Computed values

At the r2SCAN level, Y3Si2F [P-4m2, #115] (remark: doubtful: it includes the strain energy of another functional's geometry) shows a formation energy per atom of -1.3 eV per atom.
At the PBE level, HfSnO4 [Cmmm] (+0.8% biaxial strain in the (100) plane) shows a calculated energy band gap of 2.1 eV.
According to CHGNet 0.3.0 (machine-learned potential), HfZrV2O8 [C222, #21] (remark: without LO-TO splitting) has a highest optical phonon frequency at Γ of 772 cm^-1.
According to PBE+D3(BJ), PbSnP2 [R3m, #160] (+3% biaxial strain in the (0001) plane) has a relative change in the (0001) interplanar spacing of -1.298 %.